PBEsol run on ScCoPdAl (F-43m) finished: density of states within about 0.4 eV of the Fermi level = 0.593 states/eV per atom, spin polarisation near the Fermi level = 2.85 %, largest spin moment on one atom = 0.622 μB
LDA (VWN) run on Ni7Sn (Fm-3m), Co substituting for Ni (next to 12 Ni), 1 in 28 finished: density of states within about 0.4 eV of the Fermi level = 1.384 states/eV per atom, spin polarisation near the Fermi level = -30.92 %, net spin moment of the cell = 9.765 μB, largest spin moment on one atom = 1.782 μB
PET-OMat-S (machine-learned potential) run on KZnAs (P-6m2), P-on-As substitution, 1 of 12 replaced finished: substitution energy = 0.03 eV
rMS-RPBEl run on MnFe2Al (F-43m), neutral Al-on-Mn antisite, 32-atom cell (remark: doubtful) finished: density of states within about 0.4 eV of the Fermi level = 0.652 states/eV per atom, spin polarisation near the Fermi level = -7.36 %, net spin moment of the cell = 12.06 μB, largest spin moment on one atom = 2.986 μB
PBEsol run on stannite Cu2ZnSiTe4, Co-on-Si substitution, 1 of 4 replaced (remark: doubtful: the moment doesn't fit the electron count, so bands are partly filled on this k-mesh) finished: net spin moment of the cell = 2.111 μB, largest spin moment on one atom = 1.483 μB
r2SCAN run on ScInAl2N4 (P3m1), (11-20) surface, 6.6 Å slab finished: surface energy = 1.54 J/m²
r2SCAN-L run on delafossite CuAlO2 (R-3m), (11-20) surface, 7.1 Å film finished: electron affinity = 2.88 eV
r2SCAN+D3(BJ) run on AgAuP2O4 (Pm) finished: energy of formation = -1.22 eV per atom
r2SCAN run on TaSn (P213), (001) surface, 8.1 Å slab finished: mean distance to the nearest neighbour = 2.758 Å, distance between the film's outermost nuclei = 6.934 Å, shortest distance between two atoms = 2.672 Å
PBEsol run on Fe7Pt6Pd (P4/mmm) finished: elastic constant C13 = 168.6 GPa, elastic constant C33 = 338.8 GPa, elastic constant C44 = 129.4 GPa, largest spin moment on one atom = 2.946 μB, Poisson's ratio (Hill average) = 0.294
PBEsol run on Zn2AlTe4 (P-42m), Pb substituting for Al, 1 in 4 finished: density of states within about 0.4 eV of the Fermi level = 0.511 states/eV per atom
PBEsol run on Mn2Fe7Co (P1) finished: net moment = 1.87 μB per atom
PBEsol run on Be12Pd (I4/mmm), neutral Be vacancy (site 2 of 3), 52 atoms per supercell finished: density of states within about 0.4 eV of the Fermi level = 0.155 states/eV per atom
PBEsol run on MgCuSb (P63mc), (10-10) surface, 3.7 Å slab finished: density of states within about 0.2 eV of the Fermi level = 0.256 states/eV per atom
LDA run on ScGe3 (Cmcm), neutral Ge vacancy (site 2 of 3), 32 atoms per supercell finished: density of states within about 0.4 eV of the Fermi level = 0.398 states/eV per atom
PBEsol run on CoNi2InSb (P-6m2), (11-20) surface, 6.2 Å slab finished: surface energy = 1.36 J/m²
HSE06 run on bismuth oxytelluride (Bi2O2Te) (I4/mmm), Co-on-Bi substitution, 1 of 10 replaced finished: density of states within about 0.4 eV of the Fermi level = 0.129 states/eV per atom, spin polarisation near the Fermi level = 0.66 %, net spin moment of the cell = 3.017 μB, largest spin moment on one atom = 2.657 μB
MACE-MPA-0 (machine-learned potential) run on Nb2B3 (C2/c), Al-on-B substitution (site 1 of 3), 1 of 30 replaced finished: substitution energy = 3.19 eV
r2SCAN+SOC run on YCuZn (P-62m), (10-10) surface, 12.2 Å slab (remark: doubtful) finished: density of states within about 0.2 eV of the Fermi level = 0.869 states/eV per atom
SG4 run on WPt5 (R32), neutral W-on-Pt antisite defect (next to 9 Pt and 3 W), 24 atoms per supercell finished: density of states within about 0.4 eV of the Fermi level = 0.906 states/eV per atom
HSE06 run on Ca2AgAuAs2 (P-6m2), (11-20) surface, 6.6 Å film finished: theoretical smallest direct gap = 0.648 eV
r2SCAN run on Ag2AlF5 (Immm) finished: volume = 12.9 Å³ per atom
r2SCAN run on BaCaGa2Si2 (P63/mmc), neutral Si-on-Ga antisite, 36-atom cell finished: mean outward shift of the defect site's first shell of neighbours = -0.006 Å, largest shift of a host atom = 0.217 Å
SevenNet-0 (machine-learned potential) run on CoAu2Cu3Sn6 (P3m1), neutral Au vacancy (next to 1 Co, 1 Cu and 6 Sn), 36-atom cell, from the pure elements finished: defect formation energy = 1.02 eV